Simulation summary

Within r²SCAN+D3(BJ), the point defect Ru_In in α-CuInSe2 (1/8 substitution) is found to have a theoretical occupied-unoccupied gap of 0.000 eV.